- TaSe3 (P21/m): DFT (LDA) (remark: doubtful: it includes the strain energy of another functional's geometry) heat of formation -0.67 eV per atom
- (100)-oriented Bi2MnMgS4Br2 surface (C2/m, no. 12), 12.5 Å film: r²SCAN+rVV10 (remark: not the ground state) net magnetization 0.50 Bohr magnetons per atom
- Hf6Fe5Ni (Immm): DFT-r2SCAN mean atomic volume 15.3 Å3/atom
- (010)-oriented NiRb4O4 surface (C2/m, no. 12), 6.3 Å film: vdW-DF net magnetization 0.22 Bohr magnetons per atom
- Sn2Pd6Sc (P-62m, no. 189), neutral scandium on the palladium site (ScPd) (13-fold site), 27-atom cell, from the pure elements: DFT-HSE06 (remark: doubtful: it includes the strain energy of another functional's geometry) E_form -0.08 eV
- Y2C3N6 (C2/m, no. 12), arsenic substituting for nitrogen (AsN) (site 2 of 3), 8.33% As: DFT-HSE06 unit-cell parameter a 18.37 angstrom, length of lattice vector b 3.691 angstrom, lattice constant c 5.225 angstrom, ⟨dNN⟩ at the dopant site 1.800 angstrom, change in cell volume per atom 25.32 %
- ordered GaTe0.5Se0.5 (C2/m, no. 12): PBEsol+D3(BJ) CBM effective mass 0.13 m_e
- Bi4Ga4CdS (Cm, no. 8): DFT-HSE06 theoretical energy gap between occupied and unoccupied states 0.065 eV